First-principles data

formula  space group  case  functional  remark  result
ScAl  Pm-3m  Cr migration by the vacancy mechanism, on Sc's site, paired with a vacancy of Sc, rich limits set by the pure elements or spontaneous vacancies, ignoring other compounds  r²SCAN  this method missed its lab check; the whole cell distorts, so it may depend on the cell's size; an upper bound; diffusion in real samples may be far faster  diffusion activation energy at the equilibrium vacancy concentration under Sc-rich conditions 2.81 eV; diffusion activation energy at the equilibrium vacancy concentration under Al-rich conditions 1.83 eV
α-cristobalite SiO₂(101) surface with 4.9 single silanol groups per nm²  -  O atom (in H2IO3Si; bonded to O and Si) of the adsorbed product of the step O-SiH2I* + O3 → O-SiHI(OOOH)* (earlier: SiH2I2 binds at O-H and loses I as HI), surface concentration Γ = 0.61 nm⁻²  PBEsol ΔSCF on r2SCAN+rVV10 geometries  its lab check passed, but had no case like this; the product may have lower forms  O 1s core-level binding energy (CLBE, from the surface's pre-adsorption vacuum level, aligned to one measured peak) 538.95 eV; O 1s core-level shift with respect to the substrate line 1.00 eV
Al1 N1  P6₃mc, hexagonal  (0001) surface plane, wurtzite, 19.9 Å slab, stepped cut, 6.21 × 6.21 Å surface cell at 60°  r²SCAN  may depend on the slab's thickness  work function φ (the lower of its 2 distinct values) 2.90 eV; work function φ (the higher of its 2 distinct values) 5.43 eV
monoclinic HfO2  P21/c  vacancy of Hf next to interstitial H, net spin 0 μB at charge +1 and 1 μB at charge 0, in a metastable form at charge 0  HSE  -  trap level E_t − E_v (+/0) 1.66 eV; trap depth E_c − E_t (+/0) 4.06 eV
initially bare diamond(100), with symmetric dimers (2×1), then modified (added F: 7.9 per nm²)  -  recoil ejection of F from the surface, momentum imparted along the outward normal to the topmost atom, F, held to the surface by 1 F-C bond, 1.01 nm² surface cell at 0 K  HSE06 on r2SCAN geometries  the same calculation in r2SCAN missed its lab check on differences between elements' cohesive energies  single-point removal energy of neutral F with no geometry optimization 5.03 eV
rutile GeO₂  -  Cd atom occupying a Ge lattice site (CdGe), N↑ − N↓ equivalent to 1 μB at q = -1 and 0 μB at q = -2  r2SCAN + one-dimensional multiphonon theory with HSE06 coupling  from an extrapolated curve; other routes probably dominate; such values missed their lab check badly, and real capture can be far faster  hole capture cross section by direct multiphonon emission at room temperature for the defect in charge state -2 4.3e-20 cm²
(001)-oriented ferroelectric PbZr₀.₅Ti₀.₅O₃ film (P4mm) sandwiched between short-circuited iridium-terminated IrAl(001) electrodes  -  16 cation planes thick, ending in (Zr,Ti)O2 below and PbO above, ordered alloy, CsCl-type IrAl strained to fit the film, abrupt single-domain model, polarized away from the top interface, planes counted from the interface that the polarization points away from  r2SCAN+rVV10  not checked against measurements; the electrode is strained by up to 5.7%  mean cation Bader charge q_Bader in cation plane 13 1.40 e; mean cation Bader charge q_Bader in cation plane 14 2.46 e; mean cation Bader charge q_Bader in cation plane 15 1.40 e; mean cation Bader charge q_Bader in cation plane 16 2.17 e
reaction Ti(C6H6)2* → Ti(cyclo[CCHCHCHCHCH])(C6H6)* + H* on Si-terminated C54-TiSi2(111) precovered with 13.2 H per nm²  -  simulation cell of 1.82 nm² in the surface plane  RPBE//rev-vdW-DF2  the layer has a lower arrangement that the search missed; the surface itself rearranges; counts from the reactant's rearranged layer; the search may have missed a lower arrangement of the layer; may include a further rebuilding of the surface; it binds differently on the clean surface  coverage-induced shift of the transition-state energy from its clean-surface value, both relative to the gas phase 0.61 eV
subsurface interstitial N under the Co/Si-terminated CoSi(100) surface  -  1.3 N atoms/nm², most stable site up to 2.15 Å deep  rev-vdW-DF2  this method missed its lab check on pure metals; the clean slab may be magnetic  energy of absorption per N atom from NH₃ gas with release of 3/2 H₂ gas (negative if exothermic) 2.27 eV
pristine Mo(110) slab  -  band of the C-C stretch of CH bonded to two C and Mo (mixed with the bend of CH bonded to two C and two Mo; the 3rd highest in wavenumber of 3 such; one mode per cell) at the reacting site after the step C5H5* → C5H4* + H* (earlier: Cp is adsorbed alone), lateral cell size 1.1 nm²  r2SCAN+rVV10  such values missed their lab check in r2SCAN+rVV10; the product may have lower forms  harmonic vibrational wavenumber ν̃ 1091 cm^-1; harmonic wavenumber ν̃ of the deuterated analogue (D instead of H) 1045 cm^-1
reaction Si(CH3)3(OCH(CH2N(CH3)2)(CH3))* → dmap* + Si(CH3)3* on Cu(111)  -  dmap: 1-dimethylamino-2-propoxide  optB88-vdW//rev-vdW-DF2  the same calculation in rev-vdW-DF2 missed its lab check  intrinsic activation energy of the surface step, from the adsorbed reactant 1.67 eV; apparent activation energy relative to the gas-phase reactant 0.52 eV
a shorted capacitor of monoclinic (P21/c) Hf0.5Zr0.5O2 (001) between Ni(001) electrodes  -  8 cation planes thick, ordered alloy, clamped to the polar phase's lattice, twofold axis a along the polar phase's long axis, fcc Ni strained to fit the film, abrupt single-domain model  LDA on r2SCAN+rVV10 geometries  the same calculation in HSE06 missed its lab check  average electron Schottky barrier of the top and bottom interfaces 1.02 eV; hole injection barrier averaged over the top and bottom electrodes 2.72 eV
Si vacancy near the SiO₂/Si(111) interface  -  site bonded to 1 O + 3 Si, 0.7 Å into Si from interface 2  r²SCAN  one site in one model; shallow levels aren't counted  ground-state charge state in the p-type limit (E_F at the Si VBM) 0.00 e; q(E_F = E_C), Si -1 e
Pca2₁ Hf₀.₂₅Zr₀.₇₅O₂ with 6.25% Ti on the cation sites  -  mechanically free, single Zr₂₃Hf₇Ti₂O₆₄ SQS, monodomain, long axis as 1, polarization as 3, sign of P taken from the fluorite reference  DFT-LDA  not checked against measurements  e33 -1.80 C/m²; e31 -1.63 C/m²; e32 -1.84 C/m²; e15 -0.29 C/m²; e24 0.81 C/m²
CoAl  Pm-3m  in uniaxial strain normal to (100), lateral lattice held  r²SCAN  run without spin, though a magnetic state lies lower at the highest stress  frequency of the softest non-translational phonon mode in a small supercell under 18% tensile strain (negative values denote imaginary modes) 2.95 THz; frequency of the softest non-translational phonon mode in a small supercell under 27% tensile strain (negative values denote imaginary modes) 1.04 THz
clean (100) surface of germanium with p(2×2) ordering of buckled dimers  -  N atom (in C6H18N3Sn; bonded to 2 C and Sn, and to Ge of the surface; one of 2 alike) of the adsorbed product of the step Sn(NMe2)4 → Sn(NMe2)3* + NMe2*, surface concentration Γ = 0.78 nm⁻²  r2SCAN+rVV10  the product may have lower forms  shortest N–C bond length 1.47 angstrom; largest bonded N–C distance 1.48 angstrom; bonded N–Sn distance 2.32 angstrom; nitrogen–germanium bond distance to the surface 2.05 angstrom; height z (z = 0 at the top heavy atom of the adsorbate-free surface) 1.4 angstrom
theta-Al₂O₃  -  Hf-Mg pair (HfAl–MgAl), charge -1, spin 1/2, on the Al site with 6 O at a mean 1.93 Å and the Al site with 6 O at a mean 1.93 Å, about C1 symmetry, nucleus: Al with 6 O at 1.80 to 1.98 Å, 3.06 Å from the atom with the most spin  PBEsol on HSE06 geometries  the isotropic part lacks core polarization  isotropic hyperfine parameter a for ²⁷Al 82.8 MHz; axial part b of the aluminum-27 hyperfine interaction (A∥ = A_iso + 2b) 1.51 MHz
bixbyite In2O3  Ia-3  Zn on In's site, C2-symmetric In site, neutral, 1 unpaired electron  GGA-PBEsol  its small supercell probably lowers the symmetry; sensitive to a small gap between the defect's levels  smallest eigenvalue of the on-site force-constant matrix of Zn 5.1 eV/Å²; on-site IFC of Zn (intermediate axis) 8.7 eV/Å²; Zn self-force constant along the stiffest principal axis 9.3 eV/Å²
gas-phase ion-pair formation e⁻ + As(NH2)(NHtBu)2 → As(NH2)(NHtBu)⁻ + NHtBu⁺ (rearranged) + e⁻  -  -  B2GP-PLYP-D3(BJ)//ωB97X-D3(BJ)  not checked against measurements  thermochemical onset at 0 K 6.99 eV
Ag substituting for Si at the (011) twin boundary in MnP-type NiSi  -  one solute atom per 0.66 nm²  r²SCAN  not checked against measurements  change in Griffith work of interfacial separation per solute atom (Rice-Wang, negative if embrittling), solute at the energetically preferred site on either fracture surface -1.12 eV; work of separation with solute minus that without, per area (solute at the most stable site of either fracture surface) -0.27 J/m2; free-surface segregation energy ΔE_seg^FS in NiSi, relative to the solute on a substitutional bulk site, for the most stable site on either fracture surface (negative = segregation favored) -1.05 eV
pristine platinum (111) substrate  -  Si atom (in H3NSi3; bonded to H and N, and to 3 Pt of the surface; one of 3 alike) of reacted trisilylamine (split into H3NSi3 (on Pt) and 6 × H (on Pt)), surface concentration Γ = 0.94 nm⁻²  PBEsol ΔSCF on r2SCAN+rVV10 geometries  its lab check passed, but had no case like this; other products may be lower  Si 2p3/2 core-level binding energy (CLBE, Fermi-level reference, aligned to one measured peak) 100.20 eV
amorphous In-Ga oxide (In:Ga = 1:5)  -  O atom (of a hydroxyl; neighbours Ga at 1.94 Å (which has 5 O), Ga at 2.02 Å (5 O); H at 0.974 Å; 0.97 Å from the defect) at interstitial H (charge +1; as a hydroxyl; nearest metals Ga at 2.4 Å, Ga at 2.5 Å, Ga at 2.9 Å, In at 3.0 Å and Ga at 3.1 Å)  r²SCAN  such values missed their lab check; a learned potential made the glass; includes a lasting rearrangement of the glass  ¹⁷O quadrupole coupling C_Q (eQV_zz/h) -5.86 MHz; η_Q 0.69
amorphous In-Ga mixed oxide with a molar In-to-Ga ratio of 1:2  -  O atom (bonded to 2 Ga at 1.77 to 1.78 Å), non-defective cell, melt-quench realization 8  r2SCAN with semicore states  such values missed their lab check; a learned potential made the glass; the sign means little, as η is near 1  ¹⁷O quadrupole coupling C_Q (eQV_zz/h) -5.06 MHz
anatase (TiO₂)  -  Y-H pair (Y_Ti–Hᵢ), charge +1, spin 1/2, about Cs symmetry, nucleus: Y with 6 O at 2.14 to 2.34 Å, part of the defect, 2.34 Å from the atom with the most spin  HSE  a lower, rearranged state exists; the isotropic part lacks core polarization  A_iso(⁸⁹Y) 4.81 MHz; ⁸⁹Y uniaxial hyperfine constant (A∥ − a_iso)/2 -0.45 MHz
gas-phase electron-impact dissociative ionization Mn(CF₃)(CO)₄ + e⁻ → Mn(CF₃)(CO)₃⁺ (rearranged) + CO + 2e⁻  -  -  r2SCAN-D4//ωB97X-D3(BJ)  not checked against measurements; a ground state's spin is unsure  thermochemical onset at 0 K 10.40 eV
silicon-rich hydrogenated amorphous silicon nitride (SiN:H) with 13% H (modelled as Si52N56H16)  -  one HF molecule, at one cell's lowest site, centred 2.06 Å from the nearest atom of the undisturbed glass, closest contact H to N 1.54 Å  r2SCAN+rVV10  not checked against measurements; the glass is a bond-switching model; for the intact gas, which may also react with the glass  incorporation energy relative to the isolated gas species (negative if bound) -0.37 eV; zero-point energy correction to the solution energy 0.06 eV
ligand redistribution Ti(CH₃)Cl₃(g) + Zn(C₂H₅)₂(g) → Ti(C₂H₅)(CH₃)Cl₂(g) + Zn(C₂H₅)Cl(g)  -  -  PBE0-D3(BJ)//ωB97X-D3(BJ)  not checked against measurements  enthalpy of reaction at 298 K 3.8 kJ/mol
rock salt Al0.67Sc0.33N with C on 2.08% of the anion sites and O on 2.08% of the anion sites  -  no applied stress, one SQS realization with cell contents Al₃₂Sc₁₆CN₄₆O  r²SCAN  the same calculation in r2SCAN+rVV10 missed its lab check  energy relative to the wurtzite phase 153.4 meV per formula unit
Co  P6₃/mmc, hexagonal  P in an interstitial position (Pᵢ), FM, lowest-energy site, P coordinated by 8 Co  RPBE  -  partial charge on phosphorus from Bader analysis -0.29 e; V_Bader(P) 11.3 Å3; magnetic moment on the P atom 0.04 Bohr magnetons; Δμ_tot relative to the defect-free crystal -2.8 Bohr magnetons
reaction Rh(C2H4)2(Cp)* → Rh(cyclo[CCHCHCHCH])(C2H4)2* + H* on Rh(211) precovered with 11.2 H per nm²  -  simulation cell of 1.78 nm² in the surface plane  harmonic transition-state theory on optB88-vdW//rev-vdW-DF2  the same calculation in rev-vdW-DF2 missed its lab check on clean surfaces' barriers; an adsorbate's ring lies on the surface, and has nearly left its metal; an adsorbed state may be short-lived; may be too fast, as any rise to the separated fragments isn't counted  log10 of the forward rate constant in s⁻¹ at 200 °C 5.9; log10 of the forward rate constant in s⁻¹ at 300 °C 7.1; log10 of the forward rate constant in s⁻¹ at 400 °C 8.0
4H-SiC  -  Ti-F pair (Ti_Si–Fᵢ), minimum-energy configuration at every charge state  DD-r2SCAN  its two charges lie on unlike sites or axes; not checked against measurements  trap level E_t − E_v (+/-) 1.32 eV; pressure coefficient of the (+1/-1) charge transition level with respect to the valence band edge -3 meV/GPa; pressure coefficient of the (+1/-1) transition level relative to the conduction band, as depth below the CBM 6 meV/GPa
amorphous In-Zn mixed oxide with a molar In-to-Zn ratio of 1:2  -  Zn atom (bonded to 6 O; to 4 O without the defect; 2.53 Å from the defect) at interstitial H (charge +1; as a hydroxyl; nearest metals Zn at 2.3 Å, Zn at 2.4 Å, In at 2.5 Å, Zn at 2.5 Å and Zn at 2.6 Å)  HSE06 on r2SCAN geometries  such values missed their lab check; a learned potential made the glass  ⁶⁷Zn C_Q -16.7 MHz